Calculated properties

| Formula | Case | Functional | Remark | Result |
|---|---|---|---|---|
| α-AlF3(01-12) at its fivefold-coordinated site | ligand transfer F* + SiHCl(CH3)2 → Cl* + SiHF(CH3)2, which hands Cl to a top Al atom (originally bonded to 5 F), surface unit cell of 1.92 nm² | r2SCAN+rVV10 | not checked against measurements | energy of the most strongly bound state found (relative to the separated reactants) -1.73 eV |
| a-Al2O3 surface, F surface density 7.2 nm⁻² | ligand transfer F* + B(CH3)3 → CH3* + BF(CH3)2, which hands CH3 to a top Al atom (originally bonded to 2 O and 2 F), surface unit cell of 1.11 nm² | HSE06-D3(BJ)//r2SCAN+rVV10 | not checked against measurements; one patch of a glass that a learned potential made; the surface is metastable, as it has a lower form | energy of the most strongly bound state found (relative to the separated reactants) -0.63 eV; reaction energy (from the most strongly bound state found to the separated products) 0.83 eV |
| ZnF2(110) | ligand transfer F* + SiCl(CH3)3 → Cl* + SiF(CH3)3, which hands Cl to a top Zn atom (originally bonded to 5 F), 1.65 nm² cell | r2SCAN+rVV10 | not checked against measurements | energy of the most strongly bound state found (relative to the separated reactants) -1.90 eV; reaction energy (from the most strongly bound state found to the separated products) 1.22 eV |